First-principles data

HSE06 predicts that a neutral Hf-site vacancy (6-fold site) in Hf3AlC2 MAX phase (supercell size: 36 atoms) has a density of states within about 0.4 eV of the Fermi energy of 0.195 states/eV per atom.
GGA-PBEsol predicts that a neutral Nb-site vacancy in Ba2GaNbO6 (P4/mmm) (supercell size: 40 atoms) has a computed widest band gap in the vicinity of the Fermi level of 2.330 eV and a computed gap between the highest occupied and lowest unoccupied levels of 0.000 eV.
vdW-DF-C09 gives Hf7C2N5 (I4/mmm) a density of states within about 0.4 eV of the Fermi energy of 0.242 states/eV per atom.
r²SCAN gives Pt at the Au position (next to 12 Pd) in Pd8Au3 (C2/m) (1 out of 9) a density of states within about 0.4 eV of the Fermi energy of 1.394 states/eV per atom.
GGA-PBEsol gives a neutral W-site vacancy in WCl4 (C2/m) (40-atom simulation cell, Cl-rich chemical potentials) (remark: doubtful: it includes the strain energy of another functional's geometry) a ΔEf of -0.78 eV.
HSE06 predicts that the (10-10) facet of Sc3Pd2Ni (P-3m1) (7.9-Å-thick slab) has a density of states within about 0.2 eV of the Fermi energy of 0.666 states/eV per atom.
HSE06 predicts that Co at the Fe position in LiMgFeO3 (C2) (1 out of 8) (remark: doubtful) has a computed widest band gap in the vicinity of the Fermi level of 2.718 eV.
HSE06 predicts that a neutral La-site vacancy in LaAu2Ge2 (P4/nmm) (supercell size: 40 atoms) has a density of states within about 0.4 eV of the Fermi energy of 0.325 states/eV per atom.